DFT results

Formula & Space group & Case & Method & Remark & Result \\
\hline
Au3 In4 Sn2 & P-3m1 & 67% unlike-species pairs, P-3m1 ordering & PET-OMat-S (machine-learned potential) & without LO-TO splitting & top zone-centre optical mode 119 1/cm \\
Sn2Ge2Se3Te & P4/mmm & - & DFT-LDA & - & elastic constant C44 21.56 GPa; Poisson's ratio (Hill) 0.242; polycrystalline longitudinal sound velocity 4.199 km/s; transverse acoustic velocity vT in polycrystalline form 2.450 km/s; Debye temperature from elastic constants 278.2 K \\